Relaxed structures from a DFT study of C on N's site at the threading screw (c-type) dislocation in AlN (P63mc)

They can include metastable forms and reference structures, such as a clean host or a free molecule. Learned potentials proposed many of the starting structures, and made any amorphous part.

The defect in the dipole's cell (Al336CN335, charge +2, net moment 1 μB), relaxed in r2SCAN:
672
Lattice="17.0646 -18.8737 2.4891 20.2065 18.8737 -2.4891 0 0 9.9566" pbc="T T T"
N 17.373 11.683 -1.356
N 26.645 11.674 -1.413
N 15.838 14.351 -1.379
N 20.458 11.695 -1.219
N 23.553 11.692 -1.239
N 18.908 14.411 -1.132
N 22.008 14.404 -1.067
Al 14.229 9.889 -1.041
Al 26.672 9.878 -0.861
Al 15.797 12.552 -0.867
Al 15.797 7.223 -0.833
Al 17.349 9.888 -0.783
N 20.454 17.112 -0.825
Al 25.109 7.196 -0.72
Al 20.451 9.89 -0.66
Al 23.559 9.89 -0.686
Al 25.121 12.578 -0.678
Al 17.34 4.505 -0.555
Al 18.894 7.193 -0.648
Al 22 7.195 -0.608
Al 18.901 12.587 -0.648
Al 22.01 12.585 -0.586
Al 17.345 15.277 -0.562
Al 20.442 4.501 -0.451
Al 23.553 4.504 -0.481
Al 20.46 15.279 -0.417
Al 18.894 1.81 -0.221
Al 21.997 1.811 -0.194
N 4.915 4.514 -0.121
N 31.114 1.765 -0.041
Al 23.534 -0.877 0.15
Al 1.806 0.887 0.069
Al 4.901 0.887 0.075
Al 35.963 0.881 0.113
N 7.981 4.623 0.084
Al 14.116 -0.926 0.199
Al 7.941 0.931 0.238
Al 32.767 0.935 0.239
N 9.334 2.08 0.164
N 32.794 4.469 0.218
Al 26.625 -0.895 0.338
N 9.597 7.218 0.39
Al 15.765 -3.584 0.495
Al 25.076 -3.584 0.547
Al 6.456 3.601 0.467
N 11.154 9.904 0.531
N 11.066 -4.51 0.6
N 11.158 4.512 0.577
N 29.783 -4.496 0.651
Al 11.062 1.499 0.666
N 29.699 4.462 0.746
N 12.708 7.211 0.748
Al 12.665 -3.534 0.824
Al 29.753 -1.282 0.784
Al 7.979 6.355 0.796
Al 26.618 -6.308 0.886
Al 28.132 -3.673 0.945
Al 31.297 3.472 0.93
Al 9.448 3.777 0.87
N 28.189 7.174 0.913
N 14.257 9.902 0.86
N 31.461 -1.909 0.998
N 12.871 1.964 1.032
N 26.636 9.868 1.039
N 15.813 12.594 1.031
N 7.979 -4.492 1.053
N 14.279 4.556 1.091
N 15.815 7.213 1.068
N 17.361 9.899 1.117
Al 11.131 -6.291 1.182
Al 29.738 -6.302 1.249
N 9.562 -1.738 1.216
N 26.618 4.486 1.199
Al 11.116 6.308 1.156
N 25.08 7.185 1.177
N 20.45 9.895 1.241
N 23.542 9.893 1.215
N 25.094 12.592 1.225
Al 9.574 -8.997 1.332
N 4.903 -4.478 1.338
N 17.343 4.474 1.345
Al 29.782 6.271 1.314
N 18.899 7.183 1.252
N 21.992 7.184 1.293
Al 12.67 8.999 1.303
N 18.907 12.608 1.253
N 22 12.602 1.314
N 17.361 15.314 1.334
N 23.537 4.477 1.42
Al 14.228 11.682 1.444
Al 31.323 -3.659 1.53
Al 9.566 -3.62 1.507
N 6.431 -1.776 1.518
N 28.129 1.77 1.468
N 20.439 4.474 1.45
Al 28.224 8.978 1.485
N 20.457 15.306 1.482
Al 8.019 -6.303 1.554
N 34.407 -1.737 1.572
N 15.766 1.748 1.58
N 25.057 1.776 1.643
Al 12.7 3.682 1.551
Al 14.233 6.345 1.566
Al 15.787 9.004 1.607
N 3.353 -1.768 1.652
N 18.877 1.769 1.68
N 21.98 1.772 1.707
Al 28.195 3.673 1.723
Al 26.654 6.315 1.684
Al 25.103 8.988 1.733
Al 26.655 11.65 1.669
Al 17.348 11.68 1.724
Al 15.801 14.355 1.691
Al 17.33 6.296 1.81
Al 18.893 8.988 1.792
Al 21.998 8.992 1.838
Al 23.557 11.685 1.839
Al 6.472 -3.609 1.909
Al 15.766 3.606 1.913
Al 20.438 6.295 1.922
Al 23.544 6.301 1.888
Al 20.451 11.686 1.857
Al 18.901 14.379 1.945
N 17.303 -0.931 1.996
N 20.43 -0.922 1.997
N 1.797 0.928 1.97
N 4.902 0.933 1.98
N 35.944 0.938 2.007
Al 25.088 3.622 2.025
Al 22.009 14.378 2.01
Al 3.363 -3.599 2.061
N 14.094 -0.979 2.119
N 23.548 -0.922 2.052
N 7.946 0.942 2.103
Al 18.874 3.601 2.084
Al 21.981 3.606 2.117
Al 7.887 -0.885 2.212
N 26.641 -0.933 2.217
Al 32.845 -0.889 2.182
Al 10.674 -0.719 2.196
Al 14.13 0.945 2.186
N 32.732 1.019 2.152
N 18.865 -14.374 2.319
N 18.872 -3.611 2.265
N 21.99 -3.606 2.289
Al 4.9 -0.908 2.322
Al 35.976 -0.903 2.341
Al 17.307 0.909 2.341
Al 20.463 17.069 2.251
N 15.735 -14.378 2.414
N 20.43 -6.291 2.441
N 15.751 -3.622 2.391
N 25.104 -3.607 2.447
Al 1.809 -0.906 2.355
Al 29.27 0.739 2.388
Al 20.416 0.911 2.387
Al 23.503 0.917 2.403
Al 26.501 0.911 2.378
N 10.974 0.999 2.428
N 6.473 3.627 2.373
N 17.309 -11.691 2.508
N 20.425 -11.674 2.476
N 18.871 -8.989 2.517
N 21.981 -8.97 2.549
N 17.315 -6.303 2.493
N 23.548 -6.289 2.54
N 23.524 -11.635 2.595
N 15.759 -9.011 2.632
N 29.652 -0.973 2.576
N 14.185 -11.697 2.694
N 25.103 -8.977 2.727
N 14.204 -6.347 2.692
N 12.636 -3.687 2.729
Al 15.737 -1.771 2.729
Al 18.864 -1.782 2.673
Al 21.973 -1.781 2.7
Al 3.359 1.787 2.658
N 9.553 3.702 2.729
N 8.025 6.335 2.696
Al 20.424 -15.29 2.841
N 26.656 -6.295 2.785
N 28.192 -3.623 2.838
Al 25.068 -1.782 2.828
Al 6.438 1.79 2.761
Al 34.408 1.787 2.761
N 31.272 3.643 2.843
Al 17.319 -15.291 2.861
N 12.636 -9.005 2.891
Al 20.423 -4.477 2.92
Al 14.211 -15.293 3.036
Al 18.877 -12.594 3.024
N 11.068 -11.699 3.014
Al 17.323 -4.482 2.969
Al 23.523 -4.479 3.012
Al 9.492 1.855 3.032
Al 4.91 4.491 2.954
Al 15.773 -12.597 3.131
Al 21.972 -12.581 3.069
Al 17.331 -9.9 3.141
Al 20.426 -9.884 3.102
Al 18.878 -7.185 3.071
Al 21.973 -7.173 3.099
N 11.083 -6.311 3.082
N 29.776 -6.275 3.148
N 11.157 6.286 3.057
Al 23.515 -9.862 3.215
N 9.533 -9.002 3.23
Al 15.786 -7.211 3.194
Al 14.239 -4.544 3.176
Al 28.162 -1.811 3.179
Al 7.977 4.528 3.215
N 29.734 6.282 3.216
N 12.706 8.982 3.204
Al 14.225 -9.901 3.327
Al 25.072 -7.185 3.273
Al 26.602 -4.502 3.28
Al 12.724 -1.964 3.315
Al 32.891 4.525 3.26
N 14.263 11.679 3.344
Al 12.662 -12.605 3.387
N 9.425 -3.728 3.377
N 31.336 -3.566 3.427
Al 31.382 1.939 3.435
N 12.668 3.526 3.449
N 28.192 8.978 3.386
Al 26.631 -9.872 3.464
Al 12.677 -7.209 3.48
N 7.958 -6.336 3.454
N 14.248 6.277 3.461
Al 9.564 7.198 3.461
N 15.808 8.981 3.506
Al 11.122 -9.904 3.635
Al 28.182 -7.185 3.573
N 28.081 3.711 3.58
N 26.609 6.324 3.583
N 25.081 8.991 3.634
Al 11.119 9.888 3.611
N 17.369 11.678 3.622
N 26.635 11.664 3.571
N 15.839 14.361 3.584
Al 11.1 -4.519 3.665
Al 29.728 -4.503 3.722
Al 11.072 4.501 3.675
N 17.347 6.271 3.709
N 18.906 8.977 3.692
N 21.997 8.985 3.739
N 23.549 11.697 3.74
Al 9.568 -7.213 3.842
N 6.431 -3.578 3.819
N 10.965 -1.373 3.794
N 15.785 3.564 3.804
Al 29.762 4.519 3.823
N 20.444 6.274 3.821
N 23.534 6.279 3.789
Al 12.66 7.193 3.838
N 20.457 11.693 3.759
N 18.913 14.4 3.846
N 25.074 3.583 3.93
Al 14.225 9.881 3.94
N 22.011 14.405 3.912
N 3.343 -3.572 3.961
N 29.611 1.341 3.975
N 18.885 3.574 3.982
N 21.983 3.575 4.017
Al 28.219 7.203 3.986
N 7.908 -0.866 4.06
N 32.866 -0.838 4.084
N 14.122 0.866 4.1
Al 14.194 4.488 4.144
Al 15.773 7.191 4.145
Al 26.663 9.876 4.122
Al 15.795 12.555 4.105
Al 7.969 -4.596 4.169
Al 9.289 -2.056 4.197
Al 31.34 -1.862 4.18
N 4.886 -0.874 4.221
N 35.975 -0.869 4.235
N 17.308 0.876 4.234
N 26.566 0.893 4.24
Al 17.34 9.879 4.195
N 20.468 17.107 4.152
N 1.802 -0.875 4.254
N 20.426 0.882 4.286
N 23.522 0.884 4.303
Al 12.449 1.764 4.254
Al 26.604 4.599 4.305
Al 18.881 7.189 4.329
Al 25.087 7.222 4.262
Al 20.445 9.889 4.319
Al 23.551 9.899 4.294
Al 18.901 12.579 4.332
Al 25.119 12.582 4.301
Al 4.905 -4.503 4.417
Al 27.966 2.057 4.429
Al 17.308 4.494 4.421
Al 21.988 7.199 4.371
Al 22.008 12.587 4.394
Al 17.355 15.262 4.416
Al 20.424 4.501 4.527
Al 23.527 4.513 4.498
N 15.806 -1.827 4.625
N 18.895 -1.81 4.572
N 22.01 -1.805 4.6
Al 34.41 -1.808 4.617
N 3.387 1.815 4.558
Al 15.701 1.802 4.599
Al 20.464 15.276 4.562
N 20.426 -15.257 4.741
Al 3.356 -1.806 4.737
Al 6.437 -1.807 4.654
N 25.151 -1.799 4.727
N 6.523 1.814 4.663
N 34.469 1.84 4.651
N 17.31 -15.256 4.76
N 20.444 -4.494 4.821
Al 18.853 1.808 4.75
Al 21.963 1.815 4.792
Al 25.042 1.837 4.767
N 14.191 -15.246 4.927
N 18.877 -12.575 4.924
N 17.332 -4.509 4.869
N 23.567 -4.488 4.915
N 9.704 1.862 4.89
N 4.942 4.506 4.857
N 15.759 -12.575 5.03
N 21.988 -12.563 4.97
N 17.328 -9.897 5.041
N 20.437 -9.878 5.003
N 18.885 -7.193 4.971
N 21.998 -7.178 5
Al 1.835 0.889 5.048
N 23.546 -9.864 5.115
N 15.786 -7.234 5.093
N 14.266 -4.621 5.073
N 12.912 -2.08 5.149
N 28.344 -1.78 5.118
Al 17.343 -0.883 5.068
Al 20.436 -0.882 5.074
Al 23.542 -0.875 5.128
Al 4.943 0.884 5.064
Al 36.023 0.89 5.076
N 8.06 4.523 5.106
Al 17.322 -17.085 5.158
N 14.206 -9.889 5.226
N 25.112 -7.186 5.173
N 26.673 -4.5 5.176
Al 14.303 -0.929 5.224
Al 8.135 0.925 5.168
N 32.898 4.593 5.158
N 12.643 -12.557 5.278
Al 18.884 -3.579 5.344
Al 26.66 -0.851 5.283
Al 33.018 0.933 5.278
N 31.571 2.037 5.281
Al 18.879 -14.391 5.396
N 26.666 -9.878 5.363
N 12.647 -7.216 5.382
Al 21.984 -3.576 5.369
N 9.612 7.207 5.359
Al 15.778 -14.389 5.494
N 11.088 -9.902 5.535
N 28.225 -7.191 5.473
Al 20.431 -6.275 5.52
Al 15.788 -3.598 5.457
Al 25.083 -3.573 5.537
Al 6.482 3.585 5.462
N 11.156 9.9 5.51
Al 17.334 -11.695 5.586
Al 20.428 -11.684 5.554
Al 18.883 -8.985 5.594
Al 21.976 -8.972 5.629
Al 17.337 -6.289 5.567
Al 23.532 -6.275 5.62
N 11.087 -4.511 5.565
N 29.791 -4.511 5.617
Al 11.183 -1.501 5.647
N 11.18 4.508 5.569
Al 23.515 -11.664 5.682
Al 15.793 -9.008 5.711
N 9.537 -7.21 5.743
N 29.747 4.495 5.712
N 12.705 7.2 5.735
Al 14.233 -11.682 5.766
Al 25.08 -8.981 5.807
Al 14.266 -6.353 5.785
Al 29.92 1.365 5.786
Al 9.582 3.532 5.793
Al 8.02 6.3 5.767
N 14.257 9.897 5.838
Al 26.629 -6.295 5.864
Al 12.797 -3.776 5.858
Al 28.174 -3.623 5.884
N 28.192 7.191 5.887
Al 12.678 -9.001 5.969
N 9.374 -1.963 6.01
Al 31.449 3.749 5.964
N 14.267 4.489 6.027
N 15.808 7.194 6.041
N 26.646 9.891 6.022
N 15.822 12.583 6.004
Al 11.126 -11.684 6.099
Al 11.129 -6.307 6.147
N 7.966 -4.556 6.074
N 31.343 -1.867 6.056
Al 11.114 6.288 6.146
N 17.361 9.89 6.093
Al 29.734 -6.304 6.232
N 12.681 1.737 6.195
N 26.64 4.511 6.208
N 18.9 7.182 6.23
N 25.088 7.194 6.163
N 20.452 9.895 6.22
N 23.546 9.899 6.194
N 18.911 12.603 6.232
N 25.105 12.604 6.201
Al 9.575 -8.996 6.308
N 4.902 -4.472 6.317
Al 29.689 -1.222 6.324
N 28.183 1.872 6.279
N 17.344 4.478 6.323
Al 29.785 6.3 6.288
N 21.996 7.184 6.272
Al 12.672 8.991 6.282
N 22.006 12.604 6.293
N 17.369 15.311 6.32
N 20.446 4.474 6.428
N 23.548 4.474 6.398
Al 14.232 11.679 6.419
Al 9.544 -3.682 6.534
Al 31.315 -3.679 6.495
N 34.438 -1.772 6.514
N 15.816 1.776 6.503
Al 12.679 3.618 6.481
Al 14.227 6.301 6.52
Al 28.229 8.993 6.465
N 20.466 15.305 6.461
Al 8.012 -6.342 6.556
N 3.369 -1.765 6.638
N 6.48 -1.746 6.551
Al 15.784 8.992 6.58
Al 26.678 11.684 6.648
N 18.896 1.772 6.652
N 22.005 1.773 6.691
N 25.132 1.767 6.662
Al 28.229 3.667 6.689
Al 26.665 6.33 6.677
Al 25.111 9.001 6.714
Al 17.352 11.672 6.701
Al 15.817 14.334 6.681
Al 17.331 6.297 6.788
Al 18.895 8.986 6.77
Al 22.003 8.993 6.817
Al 20.456 11.686 6.836
Al 23.567 11.691 6.817
Al 6.478 -3.603 6.888
N 1.828 0.928 6.949
Al 15.773 3.61 6.89
Al 20.442 6.295 6.9
Al 23.551 6.302 6.866
Al 18.909 14.377 6.924
Al 3.368 -3.596 7.044
N 17.346 -0.93 6.974
N 20.45 -0.921 6.975
N 23.563 -0.92 7.024
N 4.948 0.935 6.959
N 36.003 0.933 6.978
Al 25.109 3.622 7.007
Al 22.02 14.381 6.989
N 17.342 -17.055 7.056
N 14.299 -0.942 7.09
N 32.993 0.923 7.125
N 8.156 0.98 7.088
Al 18.882 3.604 7.058
Al 21.992 3.606 7.098
N 18.886 -3.61 7.245
Al 8.114 -0.943 7.159
N 26.693 -0.913 7.171
Al 32.953 -0.903 7.183
Al 11.575 0.714 7.177
Al 14.36 0.885 7.197
Al 20.478 17.07 7.23
N 18.885 -14.371 7.297
N 22 -3.605 7.269
Al 1.824 -0.906 7.334
Al 4.937 -0.905 7.305
Al 35.995 -0.907 7.315
Al 17.347 0.912 7.315
Al 26.729 0.973 7.322
N 15.77 -14.363 7.394
N 20.438 -6.293 7.421
N 15.773 -3.624 7.363
N 25.116 -3.593 7.432
N 11.27 -1.003 7.411
N 30.185 0.363 7.401
Al 20.439 0.913 7.364
Al 23.553 0.919 7.38
N 6.496 3.624 7.358
N 17.324 -11.683 7.487
N 20.439 -11.678 7.455
N 18.88 -8.989 7.495
N 21.992 -8.978 7.529
N 17.325 -6.304 7.469
N 23.555 -6.287 7.52
N 23.55 -11.665 7.579
N 15.771 -8.999 7.612
Al 3.386 1.787 7.633
N 14.215 -11.657 7.668
N 25.109 -8.981 7.705
N 14.221 -6.332 7.686
N 12.693 -3.702 7.718
Al 18.888 -1.782 7.656
Al 21.988 -1.778 7.679
Al 6.511 1.773 7.696
N 9.611 3.686 7.699
N 8.039 6.346 7.659
Al 17.342 -15.288 7.841
Al 20.444 -15.29 7.819
N 26.663 -6.295 7.759
N 28.222 -3.606 7.773
Al 15.808 -1.787 7.751
Al 25.089 -1.756 7.789
Al 34.49 1.779 7.784
N 31.308 3.579 7.817
N 12.643 -8.991 7.87
Al 17.336 -4.487 7.945
Al 20.433 -4.479 7.899
Al 4.923 4.485 7.936
Al 14.248 -15.269 8.001
Al 18.888 -12.592 8.003
N 11.087 -11.677 8.003
Al 18.885 -7.186 8.049
N 11.088 -6.285 8.048
Al 23.533 -4.474 7.992
Al 12.752 -1.855 8.021
N 11.162 6.309 8.048
Al 15.788 -12.584 8.106
Al 21.986 -12.589 8.051
Al 17.339 -9.895 8.121
Al 20.433 -9.886 8.081
Al 21.981 -7.177 8.077
N 29.775 -6.273 8.133
Al 31.449 1.723 8.065
Al 8.006 4.543 8.144
Al 23.528 -9.879 8.193
N 9.538 -8.981 8.209
Al 15.798 -7.204 8.181
Al 25.077 -7.187 8.25
Al 14.268 -4.527 8.204
Al 26.62 -4.5 8.241
Al 28.077 -1.823 8.231
N 29.738 6.236 8.19
N 12.71 8.996 8.181
Al 14.238 -9.879 8.308
C 29.824 -0.702 8.28
Al 9.523 1.963 8.287
Al 32.9 4.472 8.283
N 14.266 11.684 8.318
Al 12.709 -12.541 8.375
Al 26.634 -9.883 8.441
N 31.365 -3.612 8.385
N 9.576 -3.527 8.432
N 12.822 3.727 8.351
N 14.289 6.334 8.421
Al 9.566 7.204 8.444
N 28.197 8.962 8.365
Al 12.681 -7.196 8.454
N 7.997 -6.277 8.451
N 15.819 9.001 8.481
Al 11.126 -9.885 8.616
Al 28.184 -7.188 8.554
N 28.198 3.504 8.593
Al 11.146 4.517 8.635
N 26.646 6.267 8.572
N 25.095 8.977 8.612
Al 11.12 9.891 8.588
Al 11.171 -4.501 8.663
Al 29.739 -4.498 8.707
N 17.361 6.281 8.691
N 18.912 8.98 8.671
N 22.002 8.982 8.717
Al 9.584 -7.192 8.833
N 6.461 -3.562 8.779
N 11.283 1.374 8.772
N 15.818 3.578 8.8
Al 29.819 4.463 8.809
N 20.454 6.274 8.8
N 23.547 6.271 8.764
Al 12.678 7.21 8.804
N 3.36 -3.571 8.942
N 25.1 3.567 8.9
N 32.965 -0.85 9.042
N 14.343 0.867 9.045
N 18.907 3.574 8.958
N 22.002 3.573 8.996
Al 28.234 7.182 8.973
Al 8.049 -4.488 9.127
Al 31.516 -1.914 9.127
N 8.121 -0.863 9.074
Al 14.277 4.596 9.143
Al 9.786 -1.765 9.232
N 1.82 -0.876 9.232
N 4.938 -0.873 9.198
N 35.994 -0.871 9.214
N 17.366 0.877 9.215
N 26.727 0.872 9.233
Al 12.959 2.056 9.176
N 20.455 0.881 9.263
N 23.567 0.878 9.274
Al 26.668 4.511 9.27
Al 4.934 -4.491 9.392
N 3.352 1.815 9.532
Al 6.541 -1.8 9.57
N 18.873 -1.808 9.557
N 22.001 -1.804 9.58
Al 34.444 -1.803 9.627
N 6.441 1.83 9.592
Al 15.81 1.808 9.641
Al 28.214 1.889 9.575
N 17.324 -15.258 9.742
N 20.44 -15.257 9.719
Al 3.388 -1.803 9.707
N 15.73 -1.812 9.653
N 25.125 -1.8 9.693
Al 25.117 1.817 9.699
N 34.36 1.808 9.687
N 17.309 -4.501 9.848
N 20.434 -4.492 9.799
N 14.209 -15.264 9.904
N 18.878 -12.572 9.903
N 23.556 -4.491 9.892
N 12.547 -1.862 9.879
N 15.76 -12.574 10.007
N 21.993 -12.567 9.951
N 17.32 -9.889 10.021
N 20.434 -9.877 9.982
N 18.875 -7.189 9.951
N 21.992 -7.179 9.977
Al 17.35 -17.088 10.14
N 23.544 -9.865 10.09
N 15.761 -7.207 10.079
N 25.104 -7.194 10.149
N 14.188 -4.523 10.095
N 26.656 -4.532 10.14
N 28.162 -1.933 10.086
Al 17.309 -0.881 10.057
Al 20.426 -0.883 10.053
N 14.199 -9.894 10.209
N 12.647 -12.595 10.277
N 26.666 -9.874 10.342
Al 18.871 -3.579 10.322
Al 21.977 -3.577 10.346
Al 18.887 -14.39 10.375
N 12.633 -7.21 10.352
Al 15.784 -14.389 10.469
Al 20.43 -11.684 10.532
N 11.086 -9.911 10.515
N 28.223 -7.189 10.454
Al 17.325 -6.282 10.55
Al 20.425 -6.275 10.498
Al 17.332 -11.691 10.565
Al 18.878 -8.983 10.573
Al 21.974 -8.972 10.605
Al 23.527 -6.278 10.596
Al 23.521 -11.664 10.652
Al 15.781 -8.995 10.691
N 9.54 -7.206 10.73
Al 14.231 -11.692 10.754
Al 25.076 -8.984 10.783
Al 14.225 -6.301 10.757
Al 12.673 -8.996 10.948
Al 11.124 -11.7 11.075
N 17.298 -17.062 12.042
